PBEsol on r²SCAN+rVV10 geometries run on cubic-derived (Fm-3m) HfO2 (100) film with 2 layers of metal ions and vacuum on both sides, bare, held to its symmetry (remark: not checked against measurements; keeps its phase only while its symmetry is held) finished: surface formation energy (mean of both faces) = 2.93 J/m², E_rel (reference: bulk monoclinic P21/c) = 2529.1 meV per cation, magnitude of the vacuum potential step across the slab = 0.00 eV